r²SCAN+rVV10 predicts that InTeF in P21/m has a bulk modulus K of 25 GPa.